r2SCAN meta-GGA gives Ruddlesden-Popper TiSr$_2$O$_4$ (space group I4/mmm) a rigidity modulus of 82 GPa and a Young's modulus E of 207 GPa.

r2SCAN+rVV10 predicts that two-layer pseudowollastonite (CaSiO$_3$) has a rigidity modulus of 53 GPa and a Young's modulus E of 133 GPa.